amorphous In-Ga-Zn oxide (In:Ga:Zn = 4:2:3), O atom (bonded to 1 In and 3 Zn; 3.05 Å from the defect) at an O vacancy holding one H (charge -1; as H on metal; the missing O was bonded to 1 In, 1 Ga and 2 Zn; nearest metals Ga at 1.7 Å, Zn at 2.1 Å, In at 2.5 Å, Zn at 2.9 Å and Zn at 3.5 Å); HSE06 on r2SCAN geometries (remark: such values missed their lab check; a learned potential made the glass; it may ionize in a larger cell; metals trap two of the electrons, and in HSE06 such forms are almost never as stable as charge +1); ¹⁷O C_Q 1.91 MHz
amorphous InGaZnO4, O atom (bonded to 3 In; 3.06 Å from the defect) at interstitial H (charge -1; as H on metal; nearest metals Zn at 1.6 Å, In at 2.1 Å, Zn at 2.8 Å, In at 3.0 Å and Ga at 3.3 Å); LAK on r2SCAN geometries (remark: such values missed their lab check; a learned potential made the glass; usually not the lowest form at this charge); ¹⁷O C_Q 4.30 MHz
amorphous mixed oxide of indium, gallium and zinc in the atomic proportions 2:1:3, O atom (bonded to 1 In and 3 Zn; 3.30 Å from the defect) at an O vacancy holding one H (charge +1; as H on metal; the missing O was bonded to 1 In and 2 Zn; nearest metals Zn at 2.0 Å, Zn at 2.2 Å, In at 2.5 Å, Zn at 3.0 Å and In at 3.1 Å); r²SCAN (remark: such values missed their lab check; a learned potential made the glass); ¹⁷O C_Q -1.93 MHz; η_Q 0.43
amorphous mixed oxide of indium, gallium and zinc in the atomic proportions 5:1:3, O atom (bonded to 3 In and 2 Zn; to 2 In and 2 Zn without the defect; 2.80 Å from the defect) at an O vacancy holding one H (charge +1; as H on metal; the missing O was bonded to 3 In and 1 Zn; nearest metals Zn at 1.6 Å, In at 2.1 Å, In at 2.6 Å, Zn at 3.0 Å and In at 3.0 Å); LAK on r2SCAN geometries (remark: such values missed their lab check; a learned potential made the glass); ¹⁷O C_Q -1.57 MHz
amorphous mixed oxide of indium, gallium and zinc in the atomic proportions 1:3:2, O atom (bonded to 2 In and 1 Ga; 2.66 Å from the defect) at an O vacancy holding two H (charge +2; as one H on metal and a hydroxyl; the missing O was bonded to 2 Ga and 1 Zn; nearest metals Ga at 1.7 Å, Zn at 1.9 Å, Ga at 2.5 Å, Ga at 3.1 Å and In at 3.5 Å); r²SCAN (remark: such values missed their lab check; a learned potential made the glass); ¹⁷O C_Q 4.61 MHz; η_Q 0.60
amorphous In-Ga-Zn oxide (In:Ga:Zn = 1:1:2), O atom (bonded to 2 Ga and 1 Zn; 2.65 Å from the defect) at an O vacancy (charge +2; the missing O was bonded to 2 Ga and 1 Zn; nearest metals Zn at 1.9 Å, Ga at 2.2 Å, Zn at 2.5 Å, Zn at 2.6 Å and Ga at 2.9 Å); LAK on r2SCAN geometries (remark: such values missed their lab check; a learned potential made the glass; includes a lasting rearrangement of the glass); ¹⁷O C_Q 4.27 MHz
amorphous mixed oxide of indium, gallium and zinc in the atomic proportions 2:2:1, O atom (bonded to 2 In and 1 Zn at 1.97 to 2.09 Å), defect-free, quenched sample 5; LAK on r2SCAN geometries (remark: such values missed their lab check; a learned potential made the glass); ¹⁷O C_Q 3.92 MHz
amorphous gallium zinc oxide with an atomic Ga:Zn ratio of 1:2, O atom (bonded to 1 Ga and 2 Zn; 2.95 Å from the defect) at interstitial H (charge +1; as a hydroxyl; nearest metals Zn at 2.3 Å, Ga at 2.4 Å, Ga at 2.8 Å, Zn at 3.0 Å and Zn at 3.1 Å); HSE06 on r2SCAN geometries (remark: such values missed their lab check; a learned potential made the glass; includes a lasting rearrangement of the glass); ¹⁷O C_Q 4.86 MHz
amorphous indium zinc oxide with an atomic In:Zn ratio of 1:2, O atom (bonded to 1 In and 3 Zn; 2.64 Å from the defect) at an O vacancy holding two H (charge 0; as two H on metals; the missing O was bonded to 4 In; nearest metals In at 2.3 Å, In at 2.6 Å, In at 2.6 Å, In at 2.8 Å and Zn at 3.0 Å); r²SCAN (remark: such values missed their lab check; a learned potential made the glass; the sign means little, as η is near 1); ¹⁷O C_Q -2.00 MHz; η_Q 0.90
amorphous mixed oxide of indium, gallium and zinc in the atomic proportions 4:1:1, O atom (bonded to 3 In and 1 Zn; 3.87 Å from the defect) at an O vacancy holding two H (charge +2; as one H on metal and a hydroxyl; the missing O was bonded to 3 In and 1 Ga; nearest metals In at 2.2 Å, In at 2.2 Å, In at 2.3 Å, Ga at 2.4 Å and In at 3.1 Å); r²SCAN (remark: such values missed their lab check; a learned potential made the glass); ¹⁷O C_Q 1.50 MHz; η_Q 0.64
amorphous gallium zinc oxide with an atomic Ga:Zn ratio of 1:1, O atom (bonded to 2 Ga and 1 Zn at 1.86 to 1.93 Å), defect-free, quenched sample 1; r²SCAN (remark: such values missed their lab check; a learned potential made the glass); ¹⁷O C_Q 3.98 MHz; η_Q 0.26
amorphous mixed oxide of indium, gallium and zinc in the atomic proportions 3:1:1, O atom (bonded to 3 In and 1 Zn; 3.89 Å from the defect) at interstitial H (charge -1; as a hydroxyl; nearest metals In at 2.7 Å, In at 2.8 Å, In at 2.9 Å, In at 3.0 Å and Zn at 3.1 Å); LAK on r2SCAN geometries (remark: such values missed their lab check; a learned potential made the glass; metals trap two of the electrons, and in HSE06 such forms are almost never as stable as charge +1; includes a lasting rearrangement of the glass); ¹⁷O C_Q 2.40 MHz
amorphous In-Ga-Zn oxide (In:Ga:Zn = 3:1:2), O atom (bonded to 2 In and 1 Ga; 3.24 Å from the defect) at an O vacancy holding one H (charge -1; as H on metal; the missing O was bonded to 2 In and 1 Ga; nearest metals In at 2.0 Å, In at 2.3 Å, Ga at 2.4 Å, Ga at 3.0 Å and Zn at 3.5 Å); LAK on r2SCAN geometries (remark: such values missed their lab check; a learned potential made the glass; metals trap two of the electrons, and in HSE06 such forms are almost never as stable as charge +1); ¹⁷O C_Q 6.06 MHz
amorphous mixed oxide of indium, gallium and zinc in the atomic proportions 1:1:4, O atom (bonded to 2 In and 1 Zn; to 2 In and 2 Zn without the defect; 2.97 Å from the defect) at interstitial H (charge +1; as a hydroxyl; nearest metals Zn at 2.3 Å, Ga at 2.5 Å, Zn at 2.5 Å, In at 2.6 Å and Zn at 2.9 Å); r²SCAN (remark: such values missed their lab check; a learned potential made the glass; includes a lasting rearrangement of the glass); ¹⁷O C_Q -3.02 MHz; η_Q 0.86
amorphous In-Zn oxide (In:Zn = 1:1), O atom (bonded to 3 In and 1 Zn at 2.01 to 2.38 Å), defect-free, quenched sample 2; r²SCAN (remark: such values missed their lab check; a learned potential made the glass); ¹⁷O C_Q -3.93 MHz; η_Q 0.60
amorphous In-Ga-Zn oxide (In:Ga:Zn = 1:2:1), O atom (bonded to 2 Ga and 1 Zn; 3.67 Å from the defect) at interstitial H (charge +1; as a hydroxyl; nearest metals Ga at 2.5 Å, Ga at 2.5 Å, In at 2.6 Å, Ga at 2.9 Å and Ga at 3.3 Å); HSE06 on r2SCAN geometries (remark: such values missed their lab check; a learned potential made the glass); ¹⁷O C_Q 5.14 MHz
amorphous indium zinc oxide with an atomic In:Zn ratio of 1:3, O atom (bonded to 4 Zn at 1.91 to 2.08 Å), defect-free, quenched sample 3; r2SCAN with semicore states (remark: such values missed their lab check; a learned potential made the glass); ¹⁷O C_Q -1.83 MHz
amorphous In-Ga-Zn oxide (In:Ga:Zn = 2:3:1), O atom (bonded to 4 In at 2.07 to 2.33 Å), defect-free, quenched sample 1; r²SCAN (remark: such values missed their lab check; a learned potential made the glass); ¹⁷O C_Q -2.35 MHz; η_Q 0.41
amorphous In-Ga-Zn oxide (In:Ga:Zn = 1:4:1), O atom (neighbours Ga at 1.84 Å (which has 5 O), Zn at 1.99 Å (4 O), In at 2.20 Å (6 O), In at 2.52 Å (6 O); 3.57 Å from the defect) at interstitial H (charge -1; as H on metal; nearest metals Ga at 1.6 Å, Ga at 2.2 Å, Ga at 3.2 Å, Ga at 3.3 Å and In at 3.4 Å); r²SCAN (remark: such values missed their lab check; a learned potential made the glass; usually not the lowest form at this charge; includes a lasting rearrangement of the glass); ¹⁷O C_Q -3.65 MHz; η_Q 0.21
amorphous In-Ga-Zn oxide (In:Ga:Zn = 10:1:1), O atom (bonded to 2 In and 1 Ga at 1.83 to 2.13 Å) (the higher in coupling of 2 such), defect-free, quenched sample 1; HSE06 on r2SCAN geometries (remark: such values missed their lab check; a learned potential made the glass); ¹⁷O C_Q 4.93 MHz
amorphous Ga2O3, O atom (bonded to 3 Ga; 2.91 Å from the defect) at an O vacancy holding one H (charge +1; as H on metal; the missing O was bonded to 3 Ga; nearest metals Ga at 1.7 Å, Ga at 2.0 Å, Ga at 2.0 Å, Ga at 2.9 Å and Ga at 3.1 Å); r²SCAN (remark: such values missed their lab check; a learned potential made the glass); ¹⁷O C_Q 5.50 MHz; η_Q 0.65
amorphous indium gallium oxide with an atomic In:Ga ratio of 3:1, O atom (bonded to 3 In and 1 Ga at 1.91 to 2.36 Å), defect-free, quenched sample 2; r²SCAN (remark: such values missed their lab check; a learned potential made the glass); ¹⁷O C_Q -2.94 MHz; η_Q 0.54
amorphous mixed oxide of indium, gallium and zinc in the atomic proportions 5:1:6, O atom (bonded to 2 In and 2 Zn; 3.69 Å from the defect) at an O vacancy holding one H (charge -1; as H on metal; the missing O was bonded to 3 In; nearest metals In at 1.9 Å, In at 2.2 Å, In at 2.4 Å, In at 2.5 Å and Ga at 3.6 Å); LAK on r2SCAN geometries (remark: such values missed their lab check; a learned potential made the glass; it may ionize in a larger cell; metals trap two of the electrons, and in HSE06 such forms are almost never as stable as charge +1; includes a lasting rearrangement of the glass); ¹⁷O C_Q -1.93 MHz
amorphous In-Ga oxide (In:Ga = 1:5), O atom (bonded to 1 In and 2 Ga; to 2 In and 2 Ga without the defect; 3.89 Å from the defect) at an O vacancy (charge +2; the missing O was bonded to 1 In and 3 Ga; nearest metals In at 2.0 Å, Ga at 2.2 Å, Ga at 2.4 Å, Ga at 2.8 Å and Ga at 3.3 Å); r²SCAN (remark: such values missed their lab check; a learned potential made the glass; includes a lasting rearrangement of the glass); ¹⁷O C_Q 4.64 MHz; η_Q 0.56
amorphous mixed oxide of indium, gallium and zinc in the atomic proportions 2:1:1, O atom (bonded to 2 In and 2 Zn; 3.64 Å from the defect) at interstitial H (charge -1; as a hydroxyl; nearest metals Zn at 2.5 Å, Ga at 2.8 Å, In at 2.8 Å, In at 3.0 Å and In at 3.0 Å); LAK on r2SCAN geometries (remark: such values missed their lab check; a learned potential made the glass; it may ionize in a larger cell; metals trap two of the electrons, and in HSE06 such forms are almost never as stable as charge +1); ¹⁷O C_Q -1.68 MHz
amorphous In-Ga oxide (In:Ga = 2:1), O atom (bonded to 2 In and 1 Ga at 1.83 to 2.11 Å), defect-free, quenched sample 1; HSE06 on r2SCAN geometries (remark: such values missed their lab check; a learned potential made the glass); ¹⁷O C_Q 5.62 MHz
amorphous In2O3, O atom (bonded to 4 In; 3.03 Å from the defect) at interstitial H (charge -1; as H on metal; nearest metals In at 1.8 Å, In at 2.3 Å, In at 2.5 Å, In at 2.5 Å and In at 3.2 Å); r²SCAN (remark: such values missed their lab check; a learned potential made the glass; usually not the lowest form at this charge); ¹⁷O C_Q 1.57 MHz; η_Q 0.49
amorphous In-Ga oxide (In:Ga = 1:1), O atom (bonded to 1 In and 2 Ga; 3.71 Å from the defect) at an O vacancy holding two H (charge +2; as one H on metal and a hydroxyl; the missing O was bonded to 1 In and 2 Ga; nearest metals In at 2.0 Å, Ga at 2.2 Å, Ga at 2.2 Å, Ga at 3.2 Å and In at 3.3 Å); LAK on r2SCAN geometries (remark: such values missed their lab check; a learned potential made the glass; the structure isn't a minimum in HSE06); ¹⁷O C_Q 3.74 MHz
amorphous indium zinc oxide with an atomic In:Zn ratio of 1:5, O atom (bonded to 1 In and 3 Zn; 3.11 Å from the defect) at an O vacancy holding one H (charge +1; as H on metal; the missing O was bonded to 1 In and 3 Zn; nearest metals Zn at 1.9 Å, Zn at 2.0 Å, In at 2.4 Å, Zn at 2.8 Å and Zn at 3.1 Å); r²SCAN (remark: such values missed their lab check; a learned potential made the glass; the sign means little, as η is near 1); ¹⁷O C_Q -3.60 MHz; η_Q 0.95